Simulation summary

r2SCAN gives orthorhombic MgTiAu2 [Pmmm, #47] a Ti 3d contribution to N(EF) in states per eV per Ti atom of 1.17 and an Au 5d contribution to N(EF) in states per eV per Au atom of 0.089. r2SCAN+rVV10 predicts that monoclinic Hg3Tl4S2 [C2/m, #12] has a shortest Tl–S distance of 2.87 Å, a first-neighbor distance r(Hg–Hg) of 3.05 Å and a shortest Hg–Tl distance of 3.06 Å. GW (G₀W₀@r2SCAN) gives triclinic Ca4TiN4 [P-1, #2] a calculated smallest direct gap of 2.75 eV, a quasiparticle residue at the top of the valence band of 0.74 and a quasiparticle renormalization factor Z at the CBM of 0.79. r2SCAN predicts that hexagonal Hf3Zr3GaSb2 [P-62m, #189] has a stiffness coefficient c11 of 223 GPa, a stiffness coefficient c12 of 84.7 GPa, a stiffness coefficient c13 of 84.5 GPa, a stiffness coefficient c33 of 167 GPa and a stiffness coefficient c44 of 76.3 GPa. r2SCAN+rVV10 gives Rb4Sc3PaSe8 [R-3m] an absolute value of the spin moment μS at the Pa site (SOC included) of 0.98 μ_B and a total spin moment M_spin with spin–orbit coupling (SOC) of 1.62 μB per formula unit. r2SCAN gives trigonal GaSnSbO6 [P-31c, #163] a conduction-band effective mass of 0.22 m₀. r2SCAN gives orthorhombic Zr2GaP [Cmcm, #63] a G of 64.5 GPa, a Young's modulus of 166 GPa, a Poisson's ratio σ of 0.29, a D_calc of 6.20 g/cm3, a bulk modulus of elasticity of 128 GPa and a universal anisotropy index A^U of 1.7. r2SCAN predicts that rhombohedral Pd3Zn3Al [R-3m, #166] has an interband contribution to ε2 at 3 eV of 5.1 and an interband contribution to ε2 at 5 eV of 5.5.